crystal  case  functional  remark  Ta 4f7/2 relative binding energy (substrate line set to zero) [eV]
bare θ-TaN(0001), ending in Ta  surface Ta atom (bonded to 3 N, and to 2 Cl of the adsorbate; level with the adsorbate-free surface's top heavy atom) beside reacted MoO2Cl2 (split into ClMo (on Ta), 2 × O (on Ta) and Cl (on Ta)), adsorbate coverage of 1.12 per nm²  RPBE ΔSCF on r2SCAN+rVV10 geometries  its lab check passed, but had no case like this; the surface is metastable, as it has a lower form; other products may be lower  -0.35